Formula & Case & Theory & Remark & Result \\
\hline
polar orthorhombic (Pca21) HfO2 with Be on 3.12% of the cation sites and compensating vacancies on 1.56% of the O sites & clamped to the polar phase's (111) plane at 0% biaxial strain, in its own lowest orientation, one quasi-random Hf31BeO63 cell & PBEsol & not checked against measurements & calculated band gap (counting any defect levels) 3.78 eV \\
a 6-layer stack of WSe2 in AbA BcB CaC AbA CaC AbA stacking & sites lettered from the bottom, anions in capitals & HSE06 on r2SCAN+rVV10 geometries & not checked against measurements & calculated band gap 1.60 eV \\
polar o-ZrO$_{2}$ co-doped on the cation sublattice with Ge (3.12%) and Ce (3.12%) & zero stress, single Zr$_{30}$GeCeO$_{64}$ SQS, homogeneous polarization switching via the tetragonal phase & HSE06 on r2SCAN+rVV10 geometries & - & calculated band gap (at the transition state) 4.11 eV \\
polar o-Hf$_{0.5}$Zr$_{0.5}$O$_{2}$ co-doped on the cation sublattice with Y (12.5%) and Mo (6.25%) & fully relaxed Hf$_{13}$Zr$_{13}$Y$_{4}$Mo$_{2}$O$_{64}$ supercell, one special quasi-random structure & r2SCAN+rVV10 & not checked against measurements & calculated band gap (counting any defect levels) 2.11 eV \\